Computed values

formula, symmetry, theory, remark, result
Cu2HgGeTe2Se2, C2, r²SCAN + SOC, "The undoped crystal's own electrons and holes change the coefficient by 10 μV/K or more up to 10¹⁹ per cm³ at 300 K, up to 10²⁰ at 600 K and up to 10²⁰ at 900 K, and the second set's often at heavier doping and lower temperature too. Those values, of which some even have their sign reversed, hang on the overlap, and on giving electrons and holes the same relaxation time. r2SCAN can close a real gap. HSE06 gives these bands a gap of 0.34 eV", undoped Seebeck coefficient at room temperature in the density-of-states scattering model -91 μV K⁻¹; undoped Seebeck coefficient at 600 K in the density-of-states scattering model -93 μV K⁻¹; undoped Seebeck coefficient at 900 K in the density-of-states scattering model -88 μV K⁻¹
Sb4Se3S3, Pmc21, r²SCAN + SOC, "The undoped crystal's own electrons and holes change the coefficient by 10 μV/K or more up to 10¹⁸ per cm³ at 900 K, and the second set's often at heavier doping and lower temperature too. Those values hang on the gap, and on giving electrons and holes the same relaxation time. r2SCAN usually makes a gap too narrow. HSE06 gives these bands a gap of 1.40 eV", undoped Seebeck coefficient at 600 K in the density-of-states scattering model -830 μV K⁻¹; undoped Seebeck coefficient at 900 K in the density-of-states scattering model -578 μV K⁻¹